Within ωB97X-D3(BJ), gaseous HfF3(OH)⁻ (doublet, anion of: trifluoro(hydroxo)hafnium) is found to have a zero-point vibrational energy of 0.477 eV, a lowest harmonic frequency of 80 cm⁻¹ and a harmonic wavenumber of the highest-frequency mode of 3920 cm⁻¹.
gaseous SeH(SiH3) (name: hydrido(silyl)selenium) was studied in ωB97X-D3(BJ), where its zero-point vibrational energy equals 0.906 eV, its lowest harmonic frequency equals 172 cm⁻¹ and its harmonic wavenumber of the highest-frequency mode equals 2490 cm⁻¹.
Within ωB97X-D3(BJ), gaseous TeO2(OH)⁻ (singlet, anion of: hydroxodioxotellurium) is found to have a zero-point vibrational energy of 0.502 eV, a lowest harmonic frequency of 192 cm⁻¹ and a harmonic wavenumber of the highest-frequency mode of 3817 cm⁻¹.
gaseous CClI2⁺ (singlet, cation of: chlorodiiodomethyl radical) was studied in ωB97X-D3(BJ), where its zero-point vibrational energy equals 0.181 eV.
gaseous WO2(OiPr)2⁺ (doublet, cation of: diisopropoxodioxotungsten) was studied in ωB97X-D3(BJ), where its zero-point vibrational energy equals 5.540 eV.
Within ωB97X-D3(BJ), gaseous PH(OH)⁺ (singlet, cation of: hydrido(hydroxo)phosphorus) is found to have a zero-point vibrational energy of 0.625 eV.
gaseous AlEtCl (name: chloro(ethyl)aluminium) was studied in ωB97X-D3(BJ), where its zero-point vibrational energy equals 1.797 eV.
gaseous GeCl3(NMe2)⁻ (doublet, anion of: trichloro(dimethylamino)germane) was studied in ωB97X-D3(BJ), where its zero-point vibrational energy equals 2.327 eV.
Within ωB97X-D3(BJ), gaseous SeO2(OH)2⁺ (doublet, cation of: dihydroxodioxoselenium) is found to have a zero-point vibrational energy of 0.924 eV, a lowest harmonic frequency of 131 cm⁻¹ and a harmonic wavenumber of the highest-frequency mode of 3686 cm⁻¹.
gaseous IrCl (name: iridium monochloride) was studied in ωB97X-D3(BJ), where its zero-point vibrational energy equals 0.025 eV and its harmonic wavenumber (ω<sub>e</sub>) equals 398 cm⁻¹.
Within ωB97X-D3(BJ), gaseous ZrCl2⁺ (doublet, cation of: zirconium dichloride) is found to have a zero-point vibrational energy of 0.064 eV.
Within ωB97X-D3(BJ), gaseous Hf(CH2SiMe3)Cl3 (name: trichloro(trimethylsilylmethyl)hafnium) is found to have a zero-point vibrational energy of 3.841 eV.
Within ωB97X-D3(BJ), gaseous OAc⁺ (singlet, rearranged, cation of: the neutral radical of the acetato ligand) is found to have a zero-point vibrational energy of 1.384 eV, a lowest harmonic frequency of 77 cm⁻¹ and a harmonic wavenumber of the highest-frequency mode of 3270 cm⁻¹.
gaseous SnMe3(GeH3)⁺ (doublet, cation of: (germyl)trimethyltin) was studied in ωB97X-D3(BJ), where its zero-point vibrational energy equals 3.569 eV.
gaseous WHCl5 (name: pentachlorohydridotungsten) was studied in ωB97X-D3(BJ), where its zero-point vibrational energy equals 0.431 eV, its lowest harmonic frequency equals 24 cm⁻¹ and its harmonic wavenumber of the highest-frequency mode equals 2201 cm⁻¹.
gaseous MoO2Cl(OiPr)⁻ (doublet, anion of: chloro(isopropoxo)dioxomolybdenum) was studied in ωB97X-D3(BJ), where its zero-point vibrational energy equals 2.873 eV.
gaseous HfCl3(NEtMe)⁻ (doublet, anion of: trichloro(ethylmethylamido)hafnium) was studied in ωB97X-D3(BJ), where its zero-point vibrational energy equals 3.066 eV.
Within ωB97X-D3(BJ), gaseous Cr(CO)3⁻ (sextet, anion of: tricarbonylchromium) (remark: a ground state's spin is unsure) is found to have a zero-point vibrational energy of 0.603 eV, a lowest harmonic frequency of 35 cm⁻¹ and a harmonic wavenumber of the highest-frequency mode of 1989 cm⁻¹.
gaseous GeCl4(py)⁺ (doublet, in loosely held pieces, cation of: tetrachloro(pyridine)germanium) was studied in ωB97X-D3(BJ) (remark: DFT may falsely share the charge between the ion's pieces), where its zero-point vibrational energy equals 2.614 eV.
gaseous LaCp2⁻ (singlet, anion of: bis(cyclopentadienyl)lanthanum) was studied in ωB97X-D3(BJ) (remark: a ground state's spin is unsure), where its zero-point vibrational energy equals 4.531 eV.
Within ωB97X-D3(BJ), gaseous IrO2(OH)2⁻ (singlet, anion of: dihydroxodioxoiridium) is found to have a zero-point vibrational energy of 0.868 eV, a lowest harmonic frequency of 39 cm⁻¹ and a harmonic wavenumber of the highest-frequency mode of 3864 cm⁻¹.
Within ωB97X-D3(BJ), gaseous Ti(O)H2⁺ (doublet, rearranged, cation of: dihydridooxotitanium) is found to have a zero-point vibrational energy of 0.483 eV.
Within ωB97X-D3(BJ), gaseous ZrCl2Br2⁻ (doublet, anion of: dibromodichlorozirconium) is found to have a zero-point vibrational energy of 0.096 eV, a lowest harmonic frequency of 40 cm⁻¹ and a harmonic wavenumber of the highest-frequency mode of 362 cm⁻¹.
Within ωB97X-D3(BJ), gaseous AlMe3(NCMe) (name: (acetonitrile)trimethylaluminium) is found to have a zero-point vibrational energy of 4.195 eV.